When the gas-phase dissociative ionization e⁻ + ZrCl3(hfac) → ZrCl3⁺ + hfac + 2 e⁻ (hfac: hexafluoroacetylacetonato) is calculated with r2SCAN-D4//ωB97X-D3(BJ) (remark: not checked against measurements), the 0 K thermochemical threshold energy is 12.83 eV.